First-principles data

Ta2TiSi2C5 (P3m1), -1.5% biaxial strain in the (11-20) plane / PET-OMAD-S (machine-learned potential) / mean atomic volume: 12.1 A^3/atom
tetragonal TiIrRuGe (I-4m2), with the lattice vectors of TiIrCoGe / DFT-r2SCAN / lowest zone-center optical phonon frequency (negative if imaginary): 117.5 cm^-1
tetragonal Rb2AsOF5 (I4mm), ε_biax = -1% in the (110) plane / DFT-PBEsol / calculated direct gap Eg,dir: 3.433 eV
orthorhombic BaCaBeSb2 (Cmc2_1), ε_biax = +1.6% in the (100) plane / MGGAC / calculated electronic band gap: 0.81 eV
RuAl2 (I4/mmm) / PET-OMAD-S (machine-learned potential) / VRH shear modulus G: 108.9 GPa / Young's modulus (Voigt–Reuss–Hill average): 268.0 GPa / stiffness matrix element C11: 281.1 GPa / stiffness matrix element C12: 114.9 GPa / stiffness matrix element C13: 112.4 GPa / stiffness matrix element C33: 254.9 GPa
orthorhombic Lu4S3O4 (Amm2), with the lattice vectors of Y4S3O4 / DFT-HSE06 / calculated direct gap Eg,dir: 2.898 eV
Li4OCl2 (I4/mmm) / r2SCAN+D3(BJ)-ATM (remark: doubtful) / hole effective mass (harmonic mean over directions): 1.950 m0
monoclinic Hg2ZnSeTe2 (Cm) / DFT (LDA) / calculated electronic band gap: 0.00 eV